First-principles data

According to DFT (r2SCAN), Li2ZrAs2 (space group #164) has a real part of the dielectric function at 633 nm of 2.7 and an imaginary relative permittivity (2nk) at 633 nm of 18.
According to DFT (r2SCAN), WIr2Zn2 (space group #65) has a real part of the dielectric function at 633 nm of -0.81 and an imaginary relative permittivity (2nk) at 633 nm of 29.
According to DFT (r2SCAN), Ta5Al4 (space group #193) has a real part of the dielectric function at 633 nm of 2.5 and an imaginary relative permittivity (2nk) at 633 nm of 20.
According to DFT (r2SCAN), YNi6Zn6 (space group Immm) has a real part of the dielectric function at 633 nm of -10 and an imaginary relative permittivity (2nk) at 633 nm of 19.
At the DFT (r2SCAN) level, ZrNi4Ir (space group F-43m) shows a real part of the dielectric function at 633 nm of -1.1 and an imaginary relative permittivity (2nk) at 633 nm of 24.
At the DFT (r2SCAN) level, Nb2AuAl3 (space group #194) shows a real part of the dielectric function at 633 nm of 9.0 and an imaginary relative permittivity (2nk) at 633 nm of 24.
According to DFT (r2SCAN), Ca2Ag2Sn (space group P4/mbm) has a real part of the dielectric function at 633 nm of -6.3 and an imaginary relative permittivity (2nk) at 633 nm of 15.
At the DFT (r2SCAN) level, Ti2VCuN (space group P4/mmm) shows a real part of the dielectric function at 633 nm of 5.6 and an imaginary relative permittivity (2nk) at 633 nm of 25.
At the DFT (r2SCAN) level, Co8Ga (space group #139) shows a real part of the dielectric function at 633 nm of -12 and an imaginary relative permittivity (2nk) at 633 nm of 22.
According to DFT (r2SCAN), Sc2TaN3 (space group #62) has a real part of the dielectric function at 633 nm of -8.6 and an imaginary relative permittivity (2nk) at 633 nm of 2.7.
At the r2SCAN+rVV10 level, AgCd2GaSe2S2 (space group Pm) shows a real part of the dielectric function at 633 nm of 7.3 and an imaginary relative permittivity (2nk) at 633 nm of 1.6.
At the DFT (r2SCAN) level, IrPdB (space group #11) shows a real part of the dielectric function at 633 nm of -2.4 and an imaginary relative permittivity (2nk) at 633 nm of 18.
At the r2SCAN+rVV10 level, La4InTe2Se (space group #10) shows a real part of the dielectric function at 633 nm of 0.59 and an imaginary relative permittivity (2nk) at 633 nm of 7.7.
According to DFT (r2SCAN), Pd2AgZn3 (space group #123) has a real part of the dielectric function at 633 nm of -12 and an imaginary relative permittivity (2nk) at 633 nm of 5.5.
At the DFT (r2SCAN) level, CrNi2Pd (space group #123) shows a real part of the dielectric function at 633 nm of -8.8 and an imaginary relative permittivity (2nk) at 633 nm of 18.
At the DFT (r2SCAN) level, Ag2GaAl (space group C2/c) shows a real part of the dielectric function at 633 nm of -21 and an imaginary relative permittivity (2nk) at 633 nm of 28.
At the DFT (r2SCAN) level, Ba2Pd5B4 (space group #12) shows a real part of the dielectric function at 633 nm of 5.3 and an imaginary relative permittivity (2nk) at 633 nm of 16.
According to DFT (r2SCAN), Sr2NiPt3Ga4 (space group #115) has a real part of the dielectric function at 633 nm of -11 and an imaginary relative permittivity (2nk) at 633 nm of 16.
At the DFT (r2SCAN) level, MgRu5Si4 (space group #123) shows a real part of the dielectric function at 633 nm of 2.7 and an imaginary relative permittivity (2nk) at 633 nm of 9.3.
According to DFT (r2SCAN), Pd8CuSi2 (space group #12) has a real part of the dielectric function at 633 nm of -6.2 and an imaginary relative permittivity (2nk) at 633 nm of 17.
At the DFT (r2SCAN) level, Ti4TaRh5 (space group P4/mmm) shows a real part of the dielectric function at 633 nm of 0.56 and an imaginary relative permittivity (2nk) at 633 nm of 23.
According to DFT (r2SCAN), Sc6PtGa5 (space group #65) has a real part of the dielectric function at 633 nm of -0.05 and an imaginary relative permittivity (2nk) at 633 nm of 21.
At the DFT (r2SCAN) level, Y2Ni6B (space group #225) shows a real part of the dielectric function at 633 nm of 2.2 and an imaginary relative permittivity (2nk) at 633 nm of 24.
At the DFT (r2SCAN) level, Ba3Zn2Ga2 (space group #12) shows a real part of the dielectric function at 633 nm of -4.4 and an imaginary relative permittivity (2nk) at 633 nm of 12.